Computed values

[r2SCAN meta-GGA] tetragonal palladium platinum germanide Pd2PtGe in P4/mmm: mean interband ε2 from 800 to 2500 nm = 29
[r2SCAN meta-GGA] PdAs2 in Pnnm: mean interband ε2 from 800 to 2500 nm = 27
[r2SCAN meta-GGA] tetragonal magnesium palladium boride MgPd3B in P4/mbm: mean interband ε2 from 800 to 2500 nm = 23
[r2SCAN meta-GGA] tetragonal Rh-Ir-Pd compound Rh3Ir2Pd in P4/mmm: mean interband ε2 from 800 to 2500 nm = 94
[r2SCAN+rVV10] rhombohedral lanthanum molybdenum telluride LaMo6Te8 in R-3: mean interband ε2 from 800 to 2500 nm = 6.6
[r2SCAN meta-GGA] tetragonal Ca-Ta-Al compound CaTa2Al4 in I4/mmm: mean interband ε2 from 800 to 2500 nm = 33
[r2SCAN meta-GGA] orthorhombic Hf2ZrIrAu2Ga3 in Amm2: mean interband ε2 from 800 to 2500 nm = 30
[r2SCAN meta-GGA] tetragonal Ti-Nb-Cu-Au compound TiNbCuAu in P4mm: mean interband ε2 from 800 to 2500 nm = 28